{"compound": "Li4CaP2", "space_group": "R-3m", "method": "DFT-PBEsol", "n∞ (orientational average)": 2.821, "birefringence Δn (ne − no)": 0.179}
{"compound": "ordered Mo0.5W0.5Ge2", "space_group": "Cmmm", "method": "DFT-r2SCAN", "lowest zone-center optical phonon frequency (negative if imaginary) [cm⁻¹]": 130.6}